PBEsol predicts that CaMgAg5 (I-4m2, tetragonal) has a density of states within about 0.4 eV of the Fermi energy of 0.362 states/eV per atom.

LDA gives a neutral Si vacancy (next to 9 Mo and 1 Ni) in Mo9NiSi6 (C2) (32-atom cell) a density of states within about 0.4 eV of the Fermi energy of 0.646 states/eV per atom.

PBEsol gives a substitutional Sc impurity at the Ti site in Ta5Ti2C7 (R-3m, rhombohedral) (25% Sc substitution) a density of states within about 0.4 eV of the Fermi energy of 0.282 states/eV per atom.

PBEsol gives a substitutional Pd impurity at the Ru site (site 1 of 4) in Ru4Rh3Co5 (P3m1, trigonal) (25% Pd substitution) (remark: doubtful) a density of states within about 0.4 eV of the Fermi energy of 1.201 states/eV per atom, a spin polarization near the Fermi level of -3.42 %, a total magnetic moment per cell of 6.043 μB and a maximum local spin moment of 1.738 μB.

PBEsol gives Ag substituting for Sn in IrSn2 (Fm-3m) (1 in 16) a density of states within about 0.4 eV of the Fermi energy of 0.482 states/eV per atom.

optB88-vdW gives Ca4In2O (I41/amd) a density of states within about 0.4 eV of the Fermi energy of 0.321 states/eV per atom.

r2SCAN predicts that Y substituting for Gd in Mg3Gd (Fm-3m) (1 in 8) (remark: not the ground state) has a density of states within about 0.4 eV of the Fermi energy of 0.432 states/eV per atom, a spin polarization near the Fermi level of 5.88 %, a total magnetic moment per cell of 52.03 μB and a maximum local spin moment of 7.359 μB.

HSE06 gives neutral Si on the vanadium site (site 1 of 5) in V12NiSi3 (Pmmm, orthorhombic) (32-atom supercell) a density of states within about 0.4 eV of the Fermi energy of 0.691 states/eV per atom.